Simulation summary

## Cd4HgS5 (space group I-4m2, No. 119)
PBEsol0 results
computed direct band gap: 2.044 eV

## Al2B3N5 (space group R3m, No. 160), +1.5% strain applied along the [0001] axis
PBEsol results
mean lateral strain ε_lat: -0.196 %

## CsRbH2 (space group P4/mmm)
r2SCAN results
volume: 25.4 Å3/atom

## ScAlB2N4 (space group P1, No. 1), P1 chemical order, 56% hetero-pairs
LDA results
remark: doubtful: it includes the strain energy of another functional's geometry
formation energy per atom: -1.57 eV/atom

## Rb2N2O3Se2S (space group Pm, No. 6), under biaxial strain of -0.8% in the (001) plane
HSE06@PBE results
computed direct band gap: 2.106 eV

## TaSi3C4 (space group P3m1, No. 156)
PET-OMAD-S (machine-learned potential) results
C44: 59.40 GPa
Voigt-Reuss-Hill Poisson ratio ν_VRH: 0.281
isotropic aggregate V_P: 7.826 km s⁻¹
shear sound speed (polycrystalline): 4.318 km s⁻¹
Debye temperature Θ_D from the average sound velocity: 638.8 K

## cubic SrTiO3 (space group Pm-3m, No. 221), +2% strain along [001], no Poisson relaxation
r2SCAN results
remark: doubtful
direction-averaged hole mass m_h (harmonic mean): 1.183 m_0

## AgCrZrS4 (space group P2/m)
PBEsol results
volume: 19.6 Å3/atom